As on Mg's site in MgZn7Se8 [F-43m] (an ordered alloy) was studied in HSE06, where its emission width at 300 K (hole capture at charge 0) equals 0.50 eV.
Within DD-RSH-CAM, Sb on Se's site in MgZn3Se4 [P-43m] (an ordered alloy) (remark: this method missed its lab check on levels) is found to have an emission width at 300 K (electron capture at charge 0) of 0.41 eV.